DFT results

compound, space group, system, functional, remark, result
interstitial Bi atom in porous organosilicate glass (SiCOH) with two methyls per three Si atoms, -, "charge 0, mean over cells' lowest sites", DD-PBE0 on r2SCAN geometries, not checked against measurements; the glass is a bond-switching model, solution energy (against a free Bi atom) 0.03 eV
orthorhombic zirconium disilicide, Cmcm, "Sb replacing Si, the lowest of the inequivalent sites, rich limits set by the pure elements or spontaneous vacancies, ignoring other compounds", PBEsol on r2SCAN geometries, not checked against measurements, "solution energy (Zr-rich, Sb from bulk Sb) -0.23 eV; solution energy (Si-rich, Sb from bulk Sb) 0.91 eV"
IrO2, P42/mnm, interstitial Na, RPBE on r2SCAN geometries, not checked against measurements, solution energy (against bulk Na) 1.60 eV
cubic zirconium monocarbide, Fm3̄m, interstitial Sb atom, RPBE on r2SCAN geometries, not checked against measurements; it pushes an atom of C off its site, solution energy (against bulk Sb) 8.02 eV